inverse perovskite Ba3PbO (Pm-3m), (211) surface by r2SCAN+rVV10 => surface energy per unit area 0.7 J/m2
(211) Au$_2$ZrAl surface (No. 225) by r2SCAN+rVV10 => surface energy per unit area 1.6 J/m2
Ti3PbC (Pm-3m), no spin by r2SCAN+rVV10 => volume per atom 15 Å3/atom
(10$\bar{1}$1) AlB2-type TaB$_2$ surface by LDA => electron work function 4.8 eV; vs measured: TaB2 (P6/mmm): work function = 4.09 eV (298 K)
Sc3AlO (Pm-3m) by r2SCAN+rVV10 => enthalpy of formation -1.6 eV/atom
Cu$_{26}$Au (No. 225) by r2SCAN => bulk modulus K 164 GPa
(111) LiSn$_3$ surface (No. 139) by r2SCAN+rVV10 => surface energy per unit area 0.5 J/m2